Computed values

MnFe4Si3 (Amm2), interstitial B by r²SCAN -> binding energy of a single interstitial B atom 0.60 eV, relaxation volume of one B interstitial 0.9 Å3, change in total magnetic moment of the cell on adding one B atom -2.28 μB
CoGa2Al6 (P-62m), interstitial B by r²SCAN -> binding energy of a single interstitial B atom -0.38 eV, relaxation volume of one B interstitial 6.5 Å3, change in total magnetic moment of the cell on adding one B atom 0.00 μB